Calculated properties

* TiCo in P-6m2: WC electronic density of states near the Fermi level (within about 0.2 eV) 1.373 states/eV per atom, ⟨v_F⟩ 2.186 10⁵ m/s
* Pt3Al4 in C2/m: DFT-PBEsol electronic density of states near the Fermi level (within about 0.2 eV) 0.387 states/eV per atom
* TiSSe, two-dimensional (2D) nanosheet, +3% uniaxial strain in its plane, at right angles to a shortest lattice vector: WC electronic density of states near the Fermi level (within about 0.2 eV) 0.235 states/eV per atom
* TiNbCo6 in P4/mmm: SCAN electronic density of states near the Fermi level (within about 0.2 eV) 0.683 states/eV per atom
* Fe3PtCo2 in P4/mmm: DFT-PBE electronic density of states near the Fermi level (within about 0.2 eV) 0.736 states/eV per atom, DOS spin polarization near E_F -57.01 %, maximum local spin moment 2.862 Bohr magnetons
* rocksalt cadmium telluride, -3% biaxial strain in the (001) plane: revPBE electronic density of states near the Fermi level (within about 0.2 eV) 0.382 states/eV per atom, ⟨v_F⟩ 5.759 10⁵ m/s
* Hf3VSe8, sheet: DFT-r2SCAN (remark: doubtful: the average over energy may be far from the value at the Fermi level itself, and can even change the other way) electronic density of states near the Fermi level (within about 0.2 eV) 0.484 states/eV per atom
* Ag3Sb in Pm-3m: DFT-PBEsol electronic density of states near the Fermi level (within about 0.2 eV) 0.294 states/eV per atom
* AlVSe4 in Cmmm, at 5 GPa: DFT (LDA) electronic density of states near the Fermi level (within about 0.2 eV) 0.517 states/eV per atom
* AuGaSSe, two-dimensional (2D) nanosheet, on the lattice of InGaSSe: DFT-PBEsol electronic density of states near the Fermi level (within about 0.2 eV) 0.593 states/eV per atom
* Mo3Mn3IrPt in Pm, +4.5% biaxial strain in the (001) plane: vdW-DF-C09 electronic density of states near the Fermi level (within about 0.2 eV) 1.162 states/eV per atom
* bct Sn in I4/mmm, -2.4% uniaxial strain along [100]: SCAN electronic density of states near the Fermi level (within about 0.2 eV) 0.512 states/eV per atom, ⟨v_F⟩ 15.85 10⁵ m/s, uniaxial stress (tension positive) -1.191 GPa
* TaSnS2Se2, two-dimensional (2D) nanosheet, +0.8% biaxial strain in its plane: DFT (LDA) electronic density of states near the Fermi level (within about 0.2 eV) 0.401 states/eV per atom, E(ε) − E(0) 0.880 meV/atom, average in-plane stress (tensile positive) 0.514 N/m
* ordered Hf0.25Zr0.75N in Cmmm: vdW-DF-cx electronic density of states near the Fermi level (within about 0.2 eV) 0.341 states/eV per atom
* ruthenium monosilicide in Fm-3m: DFT-PBE (remark: doubtful) electronic density of states near the Fermi level (within about 0.2 eV) 0.283 states/eV per atom
* PbSiSb2 in R3m: DFT (LDA) electronic density of states near the Fermi level (within about 0.2 eV) 0.299 states/eV per atom, ⟨v_F⟩ 5.041 10⁵ m/s
* NaLiBa6N2 in P-6m2, +1% biaxial strain in the (0001) plane: RPBE electronic density of states near the Fermi level (within about 0.2 eV) 0.674 states/eV per atom, E(ε) − E(0) 0.972 meV/atom, ⟨σ_∥⟩ (tension positive) 0.387 GPa
* TaVS2Se2, two-dimensional (2D) nanosheet: DFT-PBEsol (remark: doubtful) electronic density of states near the Fermi level (within about 0.2 eV) 0.507 states/eV per atom
* W2IrCo5 in Amm2, on the lattice of Ta2IrCo5: DFT (LDA) electronic density of states near the Fermi level (within about 0.2 eV) 0.960 states/eV per atom, DOS spin polarization near E_F 0.93 %, maximum local spin moment 0.155 Bohr magnetons
* In2CTe in R3m, +2% biaxial strain in the (0001) plane, other dimensions held: DFT-PBEsol electronic density of states near the Fermi level (within about 0.2 eV) 0.018 states/eV per atom, E(ε) − E(0) 8.269 meV/atom, ⟨σ_∥⟩ (tension positive) 2.669 GPa
* CrTaS2Se2 in P3m1, +1.5% biaxial strain in the (0001) plane, other dimensions held: DFT (LDA) electronic density of states near the Fermi level (within about 0.2 eV) 0.572 states/eV per atom, E(ε) − E(0) 6.321 meV/atom, ⟨σ_∥⟩ (tension positive) 3.589 GPa
* RhCo4Ag in P-6, +3% biaxial strain in the (10-10) plane: DFT-PBEsol electronic density of states near the Fermi level (within about 0.2 eV) 0.930 states/eV per atom, DOS spin polarization near E_F -68.65 %, maximum local spin moment 1.880 Bohr magnetons
* Ti3Co2NiSi3 in Amm2: PW91 electronic density of states near the Fermi level (within about 0.2 eV) 0.745 states/eV per atom
* TaMoN2 in P-3m1: PW91 electronic density of states near the Fermi level (within about 0.2 eV) 0.398 states/eV per atom, ⟨v_F⟩ 6.076 10⁵ m/s